First-principles data

Within hybrid DFT (HSE06), a Ti_Sn center in rutile tin(IV) oxide (with the pure elements as reservoirs) (remark: a hybrid suits this metal reservoir poorly; not checked against measurements) is found to have a defect formation energy with EF halfway between the VBM and CBM of -4.12 eV, an equilibrium charge state for a mid-gap Fermi level of 0.00 e, a formation energy at the VBM for charge state +2 of -4.55 eV and a formation energy at the VBM for charge state 0 of -4.12 eV. Ge on As's site in zinc-blende InAs in F-43m (with the pure elements as reservoirs) was studied in rev-vdW-DF2 with HSE06 band edges (remark: not checked against measurements), where its defect formation energy with EF halfway between the VBM and CBM equals 1.36 eV and its equilibrium charge state for a mid-gap Fermi level equals -1 e. Within rev-vdW-DF2 with HSE06 band edges, Ba on In's site in bixbyite In2O3 in Ia-3 (on the 8a site with 6 O neighbours at a mean 2.18 Å, with the pure elements as reservoirs) (remark: not converged with the cell's size; not checked against measurements) is found to have a defect formation energy with EF halfway between the VBM and CBM of 0.96 eV and an equilibrium charge state for a mid-gap Fermi level of -1 e. A Mo_i center in alpha-aluminum trifluoride in R-3c (with the pure elements as reservoirs) was studied in hybrid DFT (HSE06) (remark: a lower state may be missing; a hybrid suits this metal reservoir poorly; not checked against measurements), where its defect formation energy with EF halfway between the VBM and CBM equals 6.06 eV, its equilibrium charge state for a mid-gap Fermi level equals 2 e, its formation energy at the VBM for charge state +4 equals -9.59 eV, its formation energy at the VBM for charge state +3 equals -8.67 eV, its formation energy at the VBM for charge state +2 equals -4.48 eV and its formation energy at the VBM for charge state +1 equals 1.86 eV.